Tm12Fe2Pb3 (space group I4/mmm, tetragonal) by DFT-PBE => lattice parameter a 9.554 Å, c-axis lattice parameter 9.970 Å
RbHg4As3 (space group P4/mmm, tetragonal) by DFT-PBE (remark: doubtful) => lattice parameter a 5.247 Å, c-axis lattice parameter 8.022 Å
Cd2CrO4 (space group Pbam, orthorhombic) by PBE+U => lattice parameter a 5.514 Å, b-axis lattice constant 9.959 Å, c-axis lattice parameter 3.090 Å
V2MoRu (space group Fm-3m, cubic), under an applied pressure of 4.5 GPa by DFT-r2SCAN => lattice parameter a 6.012 Å, density 9.137 g/cm3, mean NN distance 2.603 Å, minimum distance from Ru to its nearest neighbors 2.603 Å, d_max from Ru to its first coordination shell 2.603 Å, dilatation ΔV/V -1.673 %
CaFe2O4 (space group Cmcm, orthorhombic), [001] axis strained uniaxially by -2% by DFT-PBEsol => lattice parameter a 3.100 Å, b-axis lattice constant 9.499 Å, c-axis lattice parameter 9.538 Å, density 5.103 g/cm3, mean NN distance 1.968 Å, minimum distance from O to its nearest neighbors 1.871 Å [measured: unstrained CaFe2O4 (Pnma): density = 4.81 g/cm³]
Cd3B2Ge3C2 (space group P-6m2, hexagonal), under an applied pressure of 3 GPa by DFT-r2SCAN => lattice parameter a 3.576 Å, c-axis lattice parameter 13.69 Å, density 6.580 g/cm3, mean NN distance 2.181 Å, minimum distance from B to its nearest neighbors 2.162 Å, d_max from B to its first coordination shell 2.162 Å
Th2Sn3Bi3 (space group R-3m, rhombohedral), [0001] axis strained uniaxially by -3% by DFT-r2SCAN => lattice parameter a 6.940 Å, c-axis lattice parameter 16.30 Å, density 10.60 g/cm3, mean NN distance 3.375 Å, minimum distance from Bi to its nearest neighbors 3.375 Å, d_max from Bi to its first coordination shell 3.470 Å
Zn3SeTe2 (space group P3m1) by DFT-PBE => lattice parameter a 4.273 Å, c-axis lattice parameter 10.45 Å, density 5.331 g/cm3, mean NN distance 2.578 Å
HfZrGe2O8 (space group I-4m2) by DFT-PBEsol => lattice parameter a 6.678 Å, c-axis lattice parameter 6.253 Å, density 6.467 g/cm3, mean NN distance 1.811 Å
TiRuO3 (space group R3c, rhombohedral) by DFT (LDA) => lattice parameter a 4.730 Å, c-axis lattice parameter 15.12 Å, density 6.696 g/cm3, mean NN distance 1.954 Å
Li2Ni3C2 (space group Pbam) by DFT-PBE => lattice parameter a 5.508 Å, b-axis lattice constant 8.503 Å, c-axis lattice parameter 2.656 Å
SnSiGe2 (space group P-4m2), +2.4% uniaxial strain along [001] by DFT-PBE => lattice parameter a 4.143 Å, c-axis lattice parameter 12.12 Å, density 4.661 g/cm3, mean NN distance 2.544 Å, minimum distance from Sn to its nearest neighbors 2.648 Å, d_max from Sn to its first coordination shell 2.659 Å